First-principles data

| Formula | Space group | System | Functional | Remark | Result |
|---|---|---|---|---|---|
| Ti6WO3 | P63/mmc | - | r²SCAN | - | mass density 6.90 g/cm^3; ΔE vs. competing phases 83 meV per atom; crystal binding energy relative to isolated atoms 6.17 eV atom⁻¹; electronic density of states at the Fermi level N(E_F) 0.48 per eV per atom |
| CaY6Nb6O18 | R-3 | neutral Nb vacancy | r²SCAN | - | vacancy-induced change in total magnetic moment 1 μB |
| BaCa2Br6 | P-31m | - | r2SCAN0 | - | calculated smallest direct gap 7.01 eV; mass density 3.48 g/cm^3; ΔE vs. competing phases 23 meV per atom |
| Ti3H | R-3m | - | r²SCAN | - | mass density 4.40 g/cm^3; ΔE vs. competing phases 51 meV per atom; crystal binding energy relative to isolated atoms 4.26 eV atom⁻¹; electronic density of states at the Fermi level N(E_F) 0.66 per eV per atom |
| MgCd3Se4 | P-43m | - | DD-r2SCANH with spin-orbit coupling | - | calculated bandgap 2.41 eV |
| SrCu9Si4(110) surface | I4/mcm, No. 140 | - | r²SCAN | - | vacuum work function 3.28 eV |
| ScZr5ZnSb | C2, No. 5 | - | r2SCAN+rVV10 | the magnetic order is undecided | maximum local magnetic moment 0.24 μB; magnetisation μ_0M 0.08 T; absolute spin polarisation at the Fermi level 16 %; energy gain of the FM state over the most stable alternative spin configuration 1 meV per magnetic atom |
| TaSi4N7 | P6_3mc, No. 186 | - | r²SCAN | - | E_form -1.11 eV atom⁻¹ |
| K2Li4O3 | I4/mmm, No. 139 | - | optB86b-vdW | - | mass density 2.48 g/cm^3; ΔE vs. competing phases 24 meV per atom |
| Pd5Tl3(21-30) surface | P-3m1, No. 164 | - | r²SCAN | perhaps lowered by a distortion | surface energy per unit area 0.82 J m-2 |
| Na2GeO3 | Cmc21 | - | GGA-PBEsol | - | magnetization M 0.00 μB per atom |
| Y11GaW12O48 | P1, No. 1 | - | r2SCAN+U | the magnetic order is undecided | maximum local magnetic moment 0.44 μB; magnetisation μ_0M 0.15 T; energy gain of the FM state over the most stable alternative spin configuration 0.0 meV per magnetic atom |
| Lu3Ru4Ge13(110) surface | Pm-3n, No. 223 | alternative slab cut | GGA-PBEsol | - | surface energy per unit area 1.32 J m-2 |
| Cr5O12 | Ia-3d | - | r2SCAN+U | - | average volume per atom 13.1 Å³ per atom |
| TmRhGe | Pnma | - | r²SCAN | - | mass density 10.59 g/cm^3; ΔE vs. competing phases -33 meV per atom; electronic density of states at the Fermi level N(E_F) 0.36 per eV per atom |
| MgCu3(0001) surface | R3m, No. 160 | - | r²SCAN | on the first side of (0001), C nearest to Cu, O to Mg | r2SCAN E_act for surface dissociation of CO2 (gas-phase initial state) 0.11 eV |